ZrNbPd12Sb2 (space group I4/mmm) by PET-OMat-S (machine-learned potential) => bulk modulus 151 GPa
ScCrO4 (space group I41/amd), FM by HSE => net magnetic moment 0.2 μB/atom
NaCl-type uranium antimonide by HSE => calculated band gap 0.0 eV; vs measured: band gap 0 eV (NaCl type, metallic, no gap)
AuS (space group Fm-3m) by RPA@r²SCAN => formation energy 0.2 eV/atom
Zr2IrCo (space group R-3m), +0.75% shear deformation between [110] and [001] by BEEF-vdW => net magnetic moment 0.0 μB/atom
Au7AgCuSn3 (space group Imm2), uniaxial strain ε = +1.2% along [010] by MACE-MPA-0 (machine-learned potential) => energy relative to the unstrained cell 0.233 meV/atom, uniaxial stress, positive in tension 0.330 GPa
Ni3PtAu2Cu9 (space group Cm) by EAM (force field) => volume 13 Å³/atom
CdAg2C2O6 (space group P-3) by HSE06+BSE => binding energy of the lowest direct exciton 0.837 eV, energy of the lowest bright exciton 3.311 eV, refractive index at 589 nm with excitons 1.894